reduced-density amorphous InGaZnO4 (ρ = 5.53 g cm⁻³), Zn atom (neighbours O at 1.86, 1.88 and 1.89 Å; nearest metal Ga at 2.94 Å; 3.48 Å from the defect) at interstitial H (charge +1; as a hydroxyl; nearest metals Ga at 2.4 Å, In at 2.7 Å, Ga at 2.8 Å, Zn at 2.9 Å and In at 3.5 Å)
functional: LAK ΔSCF on r²SCAN geometries
remark: not checked against measurements; a learned potential made the glass; without the cell's charged background, about 0.2 eV higher per unit of positive charge
Zn 2p XPS binding energy shift vs. the mean over Zn atoms in the defect-free film: 0.43 eV

SiClF3 surface species on a Mo5Si3(110) slab with silicon termination
functional: rev-vdW-DF2
fluorine–silicon bond length in the adsorbate: 1.58 angstrom
silicon–chlorine bond length in the adsorbate: 2.01 angstrom

second intermediate in the aqueous cleavage of the Si-N bond of Si(OSiH3)3-NHSiH3 (a cluster model of silicon oxynitride) by HF, 3 further explicit waters, etchant at 1 mol/L, associative path; at this point: adduct
functional: ωB97M-V/SMD//B3LYP-D4
Wiberg bond order (WBO) of the silicon–nitrogen bond to the leaving group: 0.44
q_IAO(central Si): 1.88 e
IAO charge on the leaving N: -0.94 e
WBI of the newly formed Si–F bond: 0.49

Al in place of one Ru atom in the top plane of the Ru(10-11) surface
functional: r²SCAN+rVV10 on rescaled rev-vdW-DF2 geometries
remark: the same calculation in rev-vdW-DF2 missed its lab check on pure metals
energy to replace one ruthenium atom with aluminum using the elemental solids as reservoirs: -1.84 eV
energy of segregation from the corresponding site 4.4 Å deep to this site (negative if favorable): -1.13 eV

gaseous AlC8H20NO, the monomer of Al2(C6H14NO)2(Me)4 (C6H14NO has SMILES CNCC(C)(C)C[O-]), from the crystal with space group P21/c, 2 formula units per primitive cell
functional: rev-vdW-DF2
electric dipole moment: 5.05 D

gas-phase dissociation Ru(Me-amd)(CO)2⁺ → Ru(Me-amd)(CO)⁺ + CO, Me-amd: N,N'-dimethylacetamidinato
functional: ωB97M-V//ωB97X-D3(BJ)
remark: not checked against measurements; far from the other functionals; a ground state's spin is unsure
E_diss at 0 K: 1.54 eV

(001)-oriented polar orthorhombic Hf0.5Zr0.5O2 film (space group Pca2_1) between two short-circuited IrAl(110) electrodes, monodomain ordered-alloy ferroelectric 8 cation layers thick, CsCl-type IrAl constrained to its in-plane lattice, abrupt interfaces, polarization with respect to Fm-3m fluorite
functional: LDA on r²SCAN+rVV10 geometries
remark: not checked against measurements
out-of-plane electric field in the film (negative when opposite to the polarization): 0.0 MV/cm

gas-phase reaction BiH2(NEt2) → BiH2 + NEt2
functional: r²SCAN-D4//PBE0-D3(BJ)
remark: not checked against measurements
bond dissociation enthalpy at 298 K: 136.8 kJ/mol